Calculated properties

## atomic H adsorbed on bare CoSi2(111), ending in a Si-Co-Si trilayer, surface concentration 0.91E14 cm-2
r2SCAN+rVV10 results
shortest bond from adsorbate H to surface Co: 1.59 Å